First-principles data

Pt3NiSi4 in Pm, -1.5% biaxial strain in the (001) plane by DFT (PBE) → average volume per atom 14.4 Å³ per atom
Cd2SeTe in P-4m2, (001) plane strained biaxially by -2.4%, remaining dimensions unchanged by PET-OMAD-S+D3(BJ) (machine-learned potential) → lowest optical-branch frequency at the BZ center (negative for an imaginary mode) 12.58 cm^-1
Ga2AlPAs2 in P3m1 by r²SCAN+D3(BJ)-ATM → electron band mass 0.13 mₑ
ZrVSiN in R3m by MACE-MPA-0 (machine-learned potential) → bulk modulus K 124 GPa
Co2PtNiSi4 in Pm, uniaxial strain ∥ [010]: +1.2% by GFN1-xTB (tight binding) (remark: doubtful: it relaxed to a cell whose proportions differ from the given one's by over 8%) → average volume per atom 13.7 Å³ per atom
W2S3Te in P-3m1, P3m1 site ordering, fraction of unlike pairs = 5% by vdW-DF-cx (remark: doubtful: it includes the strain energy of another functional's geometry) → formation energy -0.69 eV/atom
Al4Ga4P5As3 in Cm by HSE06@PBE → computed lowest direct band-gap energy E_dir 2.058 eV
OsSi (osmium monosilicide) in Pm-3m, shear strain of +3% between the [110] and [001] directions by DFT (PBEsol) → ΔE vs. the undeformed cell 2.849 meV atom⁻¹, σ_shear 2.609 GPa
Pb3HgSeTe3 in R3m by DFT (PBEsol) → ρ_calc 6.612 g cm⁻³, average distance from each atom to its closest neighbor 2.925 angstrom, unit-cell edge length a 4.536 angstrom, c-axis lattice parameter 54.29 angstrom, mean Pb-site bond distance (CN = 4) 3.085 angstrom
In6As5Sb in P3m1, -1.5% biaxial strain in the (11-20) plane by PET-OMat-S (machine-learned potential) → ΔE vs. the undeformed cell 3.937 meV atom⁻¹, mean in-plane normal stress in the tension-positive convention -1.390 GPa
Co3Ni in P2/m by DFT (PBEsol) → shortest Ni nearest-neighbor distance 2.429 angstrom
AgAu2N in P4/mmm, +1% isotropic strain within the (001) plane by DFT (PBEsol) (remark: doubtful; without LO-TO splitting) → highest Γ-point phonon frequency 481 cm^-1
MgLu4Pd2Zn in R-3m by MACE-MPA-0 (machine-learned potential) → bulk modulus K 77 GPa
GeO2 (germanium dioxide) in C2/c by DFT (PBEsol) → unit-cell edge length a 9.161 angstrom, cell length b 4.954 angstrom, c-axis lattice parameter 9.038 angstrom, ρ_calc 3.709 g cm⁻³, average distance from each atom to its closest neighbor 1.737 angstrom, lattice angle β of the conventional cell 114.0 degrees; vs experiment: GeO2 (amorphous, glass): density 3.65 g/cm³
OsSbSe in P2_1/c by DFT (PBEsol) → unit-cell edge length a 6.369 angstrom, cell length b 6.294 angstrom, c-axis lattice parameter 6.410 angstrom, ρ_calc 10.98 g cm⁻³, average distance from each atom to its closest neighbor 2.500 angstrom, lattice angle β of the conventional cell 113.0 degrees; vs experiment: density 10.89 g/cm³ (arsenopyrite type, 298 K, X-ray density)
Mn3RhN in Pm-3m, +1.2% biaxial strain in the (001) plane by DFT (PBEsol) (remark: doubtful) → DOS near EF (about ±0.2 eV) 1.311 states/eV per atom, ΔE vs. the undeformed cell 5.925 meV atom⁻¹, mean in-plane normal stress in the tension-positive convention 7.849 GPa
Ni2PdIn3 in Cmmm by CHGNet 0.3.0 (machine-learned potential) → average volume per atom 18.7 Å³ per atom
W2MoReS8 in P3m1, P = 2 GPa by PBE+D3(BJ) → unit-cell edge length a 3.127 angstrom, c-axis lattice parameter 23.57 angstrom, ρ_calc 7.541 g cm⁻³, average distance from each atom to its closest neighbor 2.396 angstrom, distance from molybdenum to the closest atom in its first coordination shell 2.392 angstrom, distance from Mo to its farthest first-shell neighbor 2.394 angstrom
Zn2STe in P3m1 by PET-OMAD-S (machine-learned potential) → isotropic shear modulus μ (Hill approximation) 26.29 GPa, Young's modulus (Voigt–Reuss–Hill average) 68.67 GPa, elastic stiffness constant C11 98.92 GPa, elastic stiffness constant C12 43.84 GPa, elastic stiffness constant C13 31.82 GPa, elastic stiffness constant C33 118.7 GPa
RuCoAl2 in I4/mmm, uniaxial strain ∥ [100]: +1% by PW91 → average volume per atom 12.8 Å³ per atom
In2AlPAs2 in Cm, uniaxial strain ∥ [010]: +1.6% by DFT-LDA → average volume per atom 24.7 Å³ per atom
EuZnSiSe4 in Ama2, -1% biaxial strain in the (010) plane by DFT-LDA → distance from Si to its farthest first-shell neighbor 2.313 angstrom, perpendicular strain ε⊥ along the (010) normal 0.554 %
AgBiTa2O7 in P4/mmm by MACE-MPA-0+D3(BJ) (machine-learned potential) (remark: without LO-TO splitting) → highest Γ-point phonon frequency 889 cm^-1
PdNiGeSi in Pmm2, P = 1.5 GPa by DFT (PBE) → DOS near EF (about ±0.2 eV) 0.311 states/eV per atom, ⟨vF⟩ 6.176 10⁵ m/s